First-principles data

Within PBEsol ΔSCF on r²SCAN+rVV10 geometries, a surface O atom (bonded to Si, and to Al of the adsorbate; 0.4 Å below the adsorbate-free surface's top heavy atom) beside the adsorbed product of the step Al-O-H* + Hf(NMe2)4 → Al-O-Hf(NMe2)3* + HNMe2 (earlier: AlMe3 monomer binds at O-H and loses Me as CH4, then H2O replaces the grafted group's Me with OH, releasing CH4 (twice)) on hydroxylated α-cristobalite SiO2(101) (single silanols, 4.9 OH/nm²) (coverage 0.61 per nm²) (remark: its lab check passed, but had no case like this; the product may have lower forms) is found to have a core-level O 1s binding energy (from the vacuum level of the adsorbate-free surface, calibrated to one measured line) of 536.92 eV and a core-level O 1s binding-energy shift (relative to the substrate's own line) of -1.03 eV.